Computed values

Hf-site Zn near the a-HfO2/a-In3GaZn2O8 interface, 2.5 Å into the amorphous HfO2 from interface 2, at a site bonded to 7 O by HSE06 hybrid DFT (remark: one site in one model; includes a wider rearrangement of the stack; involves a charge at which the stack's own anions bond to each other; this method missed its lab check) => (0/-2) charge transition level above the VBM of amorphous In3GaZn2O8 1.58 eV, trap level (0/-2) below EC of a-In3GaZn2O8 0.68 eV, (0/-2) charge transition level above the VBM of amorphous HfO2 1.52 eV, trap level (0/-2) below EC of a-HfO2 4.04 eV
interstitial O atom in the vicinity of the a-Al2O3/a-In3GaZn2O8 interface, 2.6 Å into the amorphous In3GaZn2O8 from interface 2, bonded to 1 O + 1 Zn at charge +1, bonded to 1 Ga + 1 In + 1 Zn at charge -2 by TASK (remark: one site in one model; a metastable level in HSE06; the glass itself may hold the carrier; its depth differs with its charge; the same calculation in HSE06 missed its lab check) => (0/-1) charge transition level above the VBM of amorphous In3GaZn2O8 0.48 eV, (-1/-2) charge transition level above the VBM of amorphous In3GaZn2O8 0.48 eV